| Formula | Symmetry | Case | Functional | Remark | Magnetic moment [μB per atom] |
|---|---|---|---|---|---|
| monoclinic BiFePb$_{2}$O$_{6}$ | C2/m | (010) surface, 11.3 Å thick | r2SCAN+rVV10 | not the ground state | 0.30 |
| tetragonal Au$_{3}$Ti$_{2}$ | P4/nmm | (100) surface, 6.7 Å thick | DFT-r2SCAN | - | 0.25 |
| monoclinic MnBaAs$_{2}$O$_{8}$ | C2/m | (110) surface, 8.9 Å thick | DFT-PBEsol | not the ground state | 0.25 |
| orthorhombic NiPdCo$_{4}$ | Amm2 | (010) surface, 7.6 Å thick | DFT-PBEsol | - | 1.36 |